First-principles data

Compound, Space group, Case, Theory, Remark, Result
AlC2CdTi4, P-6m2, "(10-10) biaxial strain, ε = +1.6%", PBEsol, doubtful, d_min(Cd–first shell) 3.046 Å
CdZn5O6, Cm, -, PBE, -, d_min(Cd–first shell) 2.175 Å; d_max from Cd to its first coordination shell 2.227 Å